{"compound": "amorphous InGaZnO4", "system": "O atom (bonded to 1 Ga and 3 Zn; 3.87 Å from the defect) at interstitial H (charge -1; as a hydroxyl; nearest metals In at 2.6 Å, Zn at 2.6 Å, Ga at 2.7 Å, In at 2.7 Å and In at 2.7 Å)", "method": "HSE06 on r2SCAN geometries", "remark": "such values missed their lab check; a learned potential made the glass; metals trap two of the electrons, and in HSE06 such forms are almost never as stable as charge +1", "¹⁷O quadrupole coupling constant (C_Q) [MHz]": -2.29}